Simulation summary

Task: estimate the N12 result for Ga on the Zn site (Ga_Zn) in ScCo2ZnGe2 (space group P-3m1) (1 in 6) (remark: doubtful: it includes the strain energy of another functional's geometry).
Answer: substitution energy -0.28 eV

Q: What does WC give for Sr on the Ba site (Sr_Ba) (9-fold site) in Ba2CaAu (space group P4mm) (1 in 16)?
A: The density of states within about 0.4 eV of the Fermi level is 0.923 states/eV per atom.